First-principles data

- P21/c-phase Hf0.5Zr0.5O2 with 12.5% of the cation sites taken by Al and 6.25% of the anion sites taken by F, cell and ions relaxed to zero stress, single Hf14Zr14Al4O60F4 SQS cell: DFT-LDA mean strain-clamped static permittivity, electronic plus ionic 17.5, smallest principal value of εr^S (static) 14.9, intermediate principal low-frequency dielectric constant at constant strain, ionic plus electronic 18.1, maximum principal static dielectric constant, strain-clamped 19.5
- Pca21-phase ZrO2 doped with 3.12% Al and 3.12% Y (cation-site basis) and containing 1.56% compensating O vacancies (O-site basis), cell and ions relaxed to zero stress, single Zr30AlYO63 SQS cell: r2SCAN+rVV10 mean strain-clamped static permittivity, electronic plus ionic 25.3, static dielectric tensor component ε11 at fixed strain, with 1 along the long axis a 20.5, b-axis static k value at fixed strain 26.7, κ along the polar axis c (static, fixed strain) 28.6
- monoclinic P21/c ZrO2 with 3.12% cation-site Cd doping and 1.56% of O sites vacant for charge compensation, cell and ions relaxed to zero stress, single Zr31CdO63 SQS cell: HSE06 hybrid DFT mean strain-clamped static permittivity, electronic plus ionic 19.2, smallest principal value of εr^S (static) 16.3, intermediate principal low-frequency dielectric constant at constant strain, ionic plus electronic 20.0, maximum principal static dielectric constant, strain-clamped 21.2
- P21/c HfO2 with 6.25% of the cations replaced by La and 6.25% by Ta, in-plane cell vectors of the polar phase's (001) plane scaled by -2% biaxial strain, own orientation of lowest energy, one special quasi-random Hf28La2Ta2O64 cell: r2SCAN meta-GGA (remark: not checked against measurements) mean strain-clamped static permittivity, electronic plus ionic 18.9, static κ normal to the film at fixed strain, long axis out-of-plane, 2-fold axis in-plane 15.8, direction-averaged optical permittivity 4.62, smallest principal value of εr^S (static) 15.4, intermediate principal low-frequency dielectric constant at constant strain, ionic plus electronic 19.7, maximum principal static dielectric constant, strain-clamped 21.7
- anatase-phase TiO2 in which 1 Ga and 1 Sb replace Ti atoms in a cell of 8 formula units, most stable configuration found, cell and ions fully relaxed, P-42m symmetry, ideal anatase axes (a ≤ b), single-domain response at fixed strain, T = 0 K: r2SCAN+rVV10 with PBEsol's Born charges and ε∞ (remark: this method missed its lab check) average static dielectric constant 33.6, static relative permittivity along the a axis 40.8, static permittivity in the b direction 40.8, static permittivity parallel to the c axis 19.1
- Al-doped monoclinic ZrO2 (P21/c) with 6.25% of cation sites doped, charge-compensating O vacancies on 1.56% of O sites and uncompensated O vacancies on a further 3.12%, cell and ions relaxed to zero stress, single Zr30Al2O61 SQS cell: DFT-LDA (remark: not checked against measurements; the gap is narrow, which makes responses unsure) mean strain-clamped static permittivity, electronic plus ionic 19.6, direction-averaged optical permittivity 6.16, smallest principal value of εr^S (static) 15.8, intermediate principal low-frequency dielectric constant at constant strain, ionic plus electronic 20.4, maximum principal static dielectric constant, strain-clamped 22.7
- polar o-Hf0.5Zr0.5O2 with 6.25% of the cations replaced by Ti, (001) film, biaxial strain ε = -2%, one quasi-random cation arrangement in a Hf15Zr15Ti2O64 cell: DFT (PBEsol) (remark: not checked against measurements) mean strain-clamped static permittivity, electronic plus ionic 24.2, out-of-plane static dielectric constant at fixed strain 25.2, direction-averaged optical permittivity 5.49, static dielectric tensor component ε11 at fixed strain, with 1 along the long axis a 21.4, b-axis static k value at fixed strain 26.0, κ along the polar axis c (static, fixed strain) 25.2
- TiO2 anatase, (001) film strained 50% of the way to the lattice of SrVO3, space group I41/amd, the ideal anatase cell's axes a ≤ b, single domain at 0 K and fixed strain: DFT-LDA (remark: the same calculation in r2SCAN+rVV10 missed its lab check) average static dielectric constant 48.2, out-of-plane ε(0) 27.3, static relative permittivity along the a axis 58.6, static permittivity in the b direction 58.6, static permittivity parallel to the c axis 27.3
- rutile-phase TiO2 with 1 substitutional Hf on the Ti sublattice per 8-formula-unit supercell, commensurately strained (110) film on RuO2, single Cm domain at 0 K, indexed on the ideal rutile cell with a ≤ b, fixed-strain boundary conditions: r2SCAN+rVV10 with PBEsol's Born charges and ε∞ (remark: this method missed its lab check; functionals disagree on how polar it is; for one orientation of the dopants; the cell is polar, so this may be a frozen ferroelectric's response; its symmetry isn't settled; undoped rutile TiO2 comes out much too soft) average static dielectric constant 790, out-of-plane ε(0) 238, static relative permittivity along the a axis 970, static permittivity in the b direction 970, static permittivity parallel to the c axis 412
- tetragonal (P42/nmc) ZrO2 co-doped with 3.12 at.% Sc and 3.12 at.% Ta (cation basis), cell and ions relaxed to zero stress, single Zr30ScTaO64 SQS cell: HSE06 hybrid DFT (remark: the same calculation in r2SCAN+rVV10 missed its lab check; functionals disagree widely) mean strain-clamped static permittivity, electronic plus ionic 74.1, smallest principal value of εr^S (static) 19.1, intermediate principal low-frequency dielectric constant at constant strain, ionic plus electronic 84.2, maximum principal static dielectric constant, strain-clamped 119.2
- monoclinic P21/c HfO2 with 6.25% cation-site Ca doping and 3.12% of O sites vacant for charge compensation, cell and ions relaxed to zero stress, single Hf30Ca2O62 SQS cell: r2SCAN+rVV10 mean strain-clamped static permittivity, electronic plus ionic 16.9, smallest principal value of εr^S (static) 14.4, intermediate principal low-frequency dielectric constant at constant strain, ionic plus electronic 17.6, maximum principal static dielectric constant, strain-clamped 18.7
- P42/nmc tetragonal Hf0.5Zr0.5O2, Ca on 9.38% of cation sites, compensating O vacancies on 4.69% of O sites, cell and ions relaxed to zero stress, single Zr15Hf14Ca3O61 SQS cell: DFT (PBEsol) (remark: the same calculation in r2SCAN+rVV10 missed its lab check; the tetragonal cell is distorted, and is tetragonal only on average; nearer to cubic than to tetragonal) mean strain-clamped static permittivity, electronic plus ionic 26.7, smallest principal value of εr^S (static) 23.4, intermediate principal low-frequency dielectric constant at constant strain, ionic plus electronic 27.5, maximum principal static dielectric constant, strain-clamped 29.2
- P42/nmc tetragonal HfO2, Ga on 18.8% of cation sites, compensating O vacancies on 4.69% of O sites, cell and ions relaxed to zero stress, single Hf26Ga6O61 SQS cell: r2SCAN meta-GGA (remark: the same calculation in r2SCAN+rVV10 missed its lab check; the tetragonal cell is distorted, and is tetragonal only on average) mean strain-clamped static permittivity, electronic plus ionic 23.4, smallest principal value of εr^S (static) 18.7, intermediate principal low-frequency dielectric constant at constant strain, ionic plus electronic 24.2, maximum principal static dielectric constant, strain-clamped 27.2
- tetragonal ZrO2 in P42/nmc with Y at 6.25% and Gd at 6.25% of the cation sites and O vacancies at 3.12% of the O sites for charge neutrality, cell and ions relaxed to zero stress, single Zr28Y2Gd2O62 SQS cell: HSE06 hybrid DFT (remark: the same calculation in r2SCAN+rVV10 missed its lab check; the tetragonal cell is distorted, and is tetragonal only on average) mean strain-clamped static permittivity, electronic plus ionic 32.8, smallest principal value of εr^S (static) 28.2, intermediate principal low-frequency dielectric constant at constant strain, ionic plus electronic 33.1, maximum principal static dielectric constant, strain-clamped 37.2
- TiO2 anatase, (100) film at +1% biaxial strain, space group Imma, the ideal anatase cell's axes, single domain at 0 K and fixed strain: r2SCAN+rVV10 with PBEsol's Born charges and ε∞ (remark: this method missed its lab check) average static dielectric constant 50.6, out-of-plane ε(0) 52.8, static relative permittivity along the a axis 52.8, static permittivity in the b direction 70.5, static permittivity parallel to the c axis 28.4
- P42/nmc tetragonal ZrO2, La on 12.5% of cation sites, compensating O vacancies on 3.12% of O sites, in-plane cell vectors of the polar phase's (001) plane scaled by -2% biaxial strain, own orientation of lowest energy, one special quasi-random Zr28La4O62 cell: DFT-LDA (remark: the same calculation in r2SCAN+rVV10 missed its lab check) mean strain-clamped static permittivity, electronic plus ionic 31.4, static relative permittivity perpendicular to the film (constant strain, fourfold axis normal to the film) 25.0, smallest principal value of εr^S (static) 24.4, intermediate principal low-frequency dielectric constant at constant strain, ionic plus electronic 30.8, maximum principal static dielectric constant, strain-clamped 38.9
- anatase TiO2:Al (2 Al replacing Ti, 1 O vacancy, 16-formula-unit cell), SQS, no configurational averaging, zero-stress cell, space group: P1, axes: ideal anatase, a ≤ b, single domain, strain-clamped, 0 K: r2SCAN+rVV10 with PBEsol's Born charges and ε∞ (remark: this method missed its lab check) average static dielectric constant 34.7, static relative permittivity along the a axis 39.8, static permittivity in the b direction 41.7, static permittivity parallel to the c axis 22.5
- P21/c HfO2 with 6.25% of the cations replaced by La and 6.25% by Nb, in-plane cell vectors of the polar phase's (001) plane scaled by +2% biaxial strain, own orientation of lowest energy, one special quasi-random Hf28La2Nb2O64 cell: DFT-LDA (remark: not checked against measurements) mean strain-clamped static permittivity, electronic plus ionic 19.5, low-frequency clamped dielectric constant normal to the film, long and twofold axes in-plane 22.6, direction-averaged optical permittivity 5.09, smallest principal value of εr^S (static) 15.9, intermediate principal low-frequency dielectric constant at constant strain, ionic plus electronic 19.6, maximum principal static dielectric constant, strain-clamped 22.9
- perovskite SrTiO3, (001) film at -2% biaxial strain, space group I4cm, pseudocubic axes a ≤ b, single domain at 0 K and fixed strain: DFT (PBEsol) (remark: the same calculation in r2SCAN+rVV10 missed its lab check; the cell is polar, so this may be a frozen ferroelectric's response; omits the quantum motion that keeps real SrTiO3 non-polar) average static dielectric constant 103, out-of-plane ε(0) 54.2, static relative permittivity along the a axis 128, static permittivity in the b direction 128, static permittivity parallel to the c axis 54.2
- polar orthorhombic (Pca21) Hf0.25Zr0.75O2 with Ca on 3.12% of the cation sites and compensating vacancies on 1.56% of the O sites, stress-free, one quasi-random Zr24Hf7CaO63 cell: r2SCAN meta-GGA mean strain-clamped static permittivity, electronic plus ionic 24.9, static dielectric tensor component ε11 at fixed strain, with 1 along the long axis a 21.2, b-axis static k value at fixed strain 26.3, κ along the polar axis c (static, fixed strain) 27.1
- perovskite-phase SrTiO3 with 1 aluminum and 1 niobium co-substituted for titanium in every 4 formula units, lowest arrangement found, stress-free, space group P4/m, pseudocubic axes a ≤ b ≤ c, single domain at 0 K and fixed strain: DFT (PBEsol) (remark: the same calculation in r2SCAN+rVV10 missed its lab check; functionals disagree over twofold along one direction; omits the quantum motion that keeps real SrTiO3 non-polar) average static dielectric constant 168, static relative permittivity along the a axis 146, static permittivity in the b direction 146, static permittivity parallel to the c axis 212
- P42/nmc tetragonal ZrO2, Co on 3.12% of cation sites, compensating O vacancies on 1.56% of O sites, cell and ions relaxed to zero stress, single Zr31CoO63 SQS cell: r2SCAN meta-GGA (remark: the same calculation in r2SCAN+rVV10 missed its lab check) mean strain-clamped static permittivity, electronic plus ionic 55.9, smallest principal value of εr^S (static) 19.0, intermediate principal low-frequency dielectric constant at constant strain, ionic plus electronic 71.7, maximum principal static dielectric constant, strain-clamped 77.0
- Sn-doped m-ZrO2 (space group P21/c), 3.12 cat.% Sn, with uncompensated O vacancies at 1.56% of O sites, cell and ions relaxed to zero stress, single Zr31SnO63 SQS cell: HSE06 hybrid DFT (remark: not checked against measurements) mean strain-clamped static permittivity, electronic plus ionic 20.0, direction-averaged optical permittivity 4.62, smallest principal value of εr^S (static) 16.9, intermediate principal low-frequency dielectric constant at constant strain, ionic plus electronic 20.8, maximum principal static dielectric constant, strain-clamped 22.4
- 6.25 cat.% Al-doped ZrO2 in the m-phase (P21/c) with 1.56% of its O sites vacant for charge balance and the dopants progressively filling adjoining cation layers perpendicular to the b direction of the ferroelectric cell, no external stress, supercell composition Zr30Al2O63: DFT-LDA mean strain-clamped static permittivity, electronic plus ionic 19.2, smallest principal value of εr^S (static) 16.8, intermediate principal low-frequency dielectric constant at constant strain, ionic plus electronic 19.7, maximum principal static dielectric constant, strain-clamped 21.2